DFT results

K2BaMnV2O8 in P-3m1, +2% biaxial strain in the (11-20) plane by EV93 → net magnetic moment 0.36 μB per atom
rhombohedral Mn2 Mo1 Ni1 O6 in R3, #146 by AM05 → net magnetic moment 0.79 μB per atom
tetragonal Cu1 Fe1 Ir6 in P4/mmm, #123, -3.6% uniaxial strain along [110] by r2SCAN → net magnetic moment 0.57 μB per atom
MgCo2Pd9 in I4/mmm by r2SCAN → net magnetic moment 0.52 μB per atom
kagome iron germanide, +1.6% uniaxial strain along [11-20] by AM05 → net magnetic moment 0.63 μB per atom [expt.: unstrained FeGe (B20, P213): saturation moment per atom 0.5 μB (bulk, field-saturated helimagnet)]
La2NiS4 in Fmmm by r2SCAN → net magnetic moment 0.00 μB per atom
rhombohedral Fe2 Sb3 in R-3c, #167, -0.75% biaxial strain in the (0001) plane by rVV10 → net magnetic moment 0.25 μB per atom
Ba4Co2AuZn in P-6m2, on the lattice of Ba4Rh2AuZn by HSE06 → net magnetic moment 0.44 μB per atom
ZnRhCo2C in P4/mmm by PBEsol → net magnetic moment 0.20 μB per atom
rhombohedral Ba1 Fe1 Mn1 O8 P2 in R3, #146 by r2SCAN (remark: not the ground state; doubtful: two programs disagree under PBEsol) → net magnetic moment 0.69 μB per atom
tetragonal Ce1 Sn1 in I4_1/amd, #141 by PBEsol → net magnetic moment 0.28 μB per atom
triclinic C6H6Cl6FeO9Ru2 in P-1, #2, at 0.5 GPa by r2SCAN+rVV10 → net magnetic moment 0.13 μB per atom